Simulation summary

mBEEF predicts that a tungsten-for-indium substitution in chalcopyrite copper indium ditelluride (with 10% tungsten) has a net μ_spin per cell of 1 μ_B and a largest atomic spin magnetic moment of 0.752 μ_B.

OFR2 predicts that an indium-for-tin substitution in ordered Mg0.5Cd1.5SnO4 (space group Imm2) (site fraction 1/4) (remark: doubtful) has a net μ_spin per cell of 0.497 μ_B and a largest atomic spin magnetic moment of 0.105 μ_B.

rMS-RPBEl predicts that a neutral chlorine vacancy defect (site 1 of 3) in TiCl3 (titanium(III) chloride) (space group C2/c) (supercell of 32 atoms) has a net μ_spin per cell of 9 μ_B and a largest atomic spin magnetic moment of 1.270 μ_B.

HSE06 hybrid DFT gives a neutral bromine antisite on the iridium site in K2IrBr6 (potassium hexabromoiridate) (space group C2/m) (supercell of 36 atoms) (remark: doubtful) a net μ_spin per cell of 2 μ_B.

HSE03 gives a cadmium-for-silicon substitution (site 3 of 4) in 8H-carborundum (space group P6_3mc) (with 3.12% cadmium) (remark: doubtful) a net μ_spin per cell of 0.500 μ_B and a largest atomic spin magnetic moment of 0.086 μ_B.

r2SCAN meta-GGA predicts that neutral lithium in an interstitial position in ordered Sr0.5Ca0.5CuF4 (space group I-4) (supercell of 24 atoms) has a net μ_spin per cell of 3 μ_B and a largest atomic spin magnetic moment of 0.673 μ_B.

MS2 gives a neutral fluorine vacancy defect in PbMg2F6 (space group P-31m) (supercell of 27 atoms) a net μ_spin per cell of 1 μ_B and a largest atomic spin magnetic moment of 0.406 μ_B.

DFT-LDA predicts that a bismuth-for-selenium substitution (site 1 of 2) in ordered PbS0.625Se0.375 (space group P-1) (site fraction 1/6) (remark: doubtful) has a net μ_spin per cell of 0.165 μ_B and a largest atomic spin magnetic moment of 0.029 μ_B.

Hartree-Fock predicts that a chromium-for-germanium substitution in Ge2As2Te5 (space group P-3m1) (site fraction 1/8) has a net μ_spin per cell of 4 μ_B and a largest atomic spin magnetic moment of 3.782 μ_B.

DFT (PBEsol) predicts that As substituting for O (site 2 of 2) in Mn3B2O6 (space group Pnnm) (1 in 24) (remark: not the ground state) has a net μ_spin per cell of 59 μ_B and a largest atomic spin magnetic moment of 4.330 μ_B.

LDA+SOC gives Ag substituting for Hg in Cu2HgO4 (space group I41/a) (1 in 4) a net μ_spin per cell of 0.955 μ_B, a largest atomic spin magnetic moment of 0.238 μ_B and a magnitude of the largest atomic orbital magnetic moment of 0.078 μ_B.

DFT (PBEsol) gives a chlorine-for-oxygen substitution (site 5 of 7) in beta-V2BaP4O14 (site fraction 1/28) a net μ_spin per cell of 9 μ_B and a largest atomic spin magnetic moment of 1.799 μ_B.

r2SCAN meta-GGA gives a ruthenium-for-magnesium substitution in MgC2 (magnesium dicarbide) (space group P4_2/mnm) (with 25% ruthenium) (remark: doubtful: the moment doesn't fit the electron count, so bands are partly filled on this k-mesh) a net μ_spin per cell of 1.2 μ_B and a largest atomic spin magnetic moment of 0.948 μ_B.

r2SCAN meta-GGA predicts that a copper-for-cobalt substitution (site 2 of 2) in Co3Se4O10Cl2 (space group C2/m) (site fraction 1/6) has a net μ_spin per cell of 16 μ_B and a largest atomic spin magnetic moment of 2.659 μ_B.

DFT (PBEsol) gives a neutral tungsten antisite on the tellurium site in Mo2WS5Te (space group P3m1) (supercell of 36 atoms) a net μ_spin per cell of 1.987 μ_B and a largest atomic spin magnetic moment of 1.386 μ_B.

mBJ gives a neutral tin vacancy defect (site 2 of 2) in ordered Sn1.5Si1.5N4 (space group C2) (supercell of 28 atoms) a net μ_spin per cell of 4 μ_B and a largest atomic spin magnetic moment of 0.604 μ_B.

DFT (PBEsol) gives a neutral gallium antisite on the tellurium site in a sheet of GaHgTeI (supercell of 36 atoms) a net μ_spin per cell of 0.994 μ_B and a largest atomic spin magnetic moment of 0.123 μ_B.

WC predicts that Bi substituting for Sn (6-fold site) in a sheet of Sn2O3 (1 in 12) has a net μ_spin per cell of 1.002 μ_B and a largest atomic spin magnetic moment of 0.119 μ_B.

optPBE-vdW gives an iron-for-silicon substitution in SiO2 (silicon dioxide) (space group I-42d) (with 12.5% iron) a net μ_spin per cell of 4 μ_B and a largest atomic spin magnetic moment of 3.086 μ_B.

DFT (PBEsol) predicts that a vanadium-for-germanium substitution in chalcopyrite cadmium germanium diphosphide (space group I-42d) (site fraction 1/8) has a net μ_spin per cell of 1 μ_B and a largest atomic spin magnetic moment of 0.849 μ_B.

r2SCAN meta-GGA gives Mn substituting for Ni (5-fold site) in La2Ni3IrGe4 (space group P-4m2) (1 in 12) (remark: doubtful) a net μ_spin per cell of 5.588 μ_B.

r2SCAN+D3(BJ)-ATM predicts that a neutral phosphorus vacancy defect in a sheet of ZnPS3 (supercell of 30 atoms) has a net μ_spin per cell of 1 μ_B and a largest atomic spin magnetic moment of 0.184 μ_B.

DFT (PBEsol) predicts that a neutral tin vacancy defect (site 1 of 2) in Sn3ZnMgO8 (space group Cm) (supercell of 26 atoms) has a net μ_spin per cell of 4 μ_B and a largest atomic spin magnetic moment of 0.453 μ_B.

r2SCAN+rVV10 predicts that a neutral Si vacancy (site 1 of 2) in BaSr2Mn2Si4O14 (space group C2) (46-atom cell) (remark: doubtful) has a net μ_spin per cell of 12 μ_B and a largest atomic spin magnetic moment of 3.086 μ_B.